Crystal; Symmetry; System; Functional; Result
Pd8Al21(101) surface; I4_1/a, tetragonal; terminated by Al over PdAl3; r²SCAN; displacement of surface aluminum atoms away from the middle of the slab -0.40 Å
GeS2; P4_2/nmc, tetragonal; S-on-Ge antisite (SGe); r²SCAN+rVV10 with HSE06 band edges; "E(+/2+) - E_VBM 0.04 eV; E_CBM - E(+/2+) 2.22 eV; E(0/+) - E_VBM 0.73 eV; donor ionization energy (0/+) 1.54 eV; acceptor ionization energy (−/0) 1.30 eV; E_CBM - E(−/0) 0.96 eV"
La0.208Y1.792O3; Ia-3, cubic; random substitutional alloy; HSE; "bandgap calculated with spin–orbit coupling (SOC) 5.49 eV; computed minimum vertical gap between the valence and conduction bands 5.59 eV; computed band gap bowing parameter 1.09 eV"
GaAl2P3; Cc, monoclinic; C on the P site (CP), crystallographic site 4a located at 0.38, 0.25, 0.63; HSE; "acceptor ionization energy (−/0) 0.08 eV; E_CBM - E(−/0) 2.21 eV"